the product complex of the gas-phase ligand exchange Ru(CH2CHCH2)2(cod) + SiH2Cl2 → Ru(CH2CHCH2)(cod)Cl + SiH2ClCH2CHCH2 (singlet; cod: 1,5-cyclooctadiene) was studied in ωB97X-D3(BJ), where its molar entropy at 298 K and 1 bar referenced to the isolated reactants equals -163.3 J/(mol K) and its total Hirshfeld charge of the reactant 1 fragment equals 0.27 e.